Simulation summary

compound, space group, method, enthalpy of mixing ΔH_mix from the P3m1 end members Li3LaCS and Li3LaCSe [meV per atom]
Li6La2C2SeS, Cm, PBE, 2.756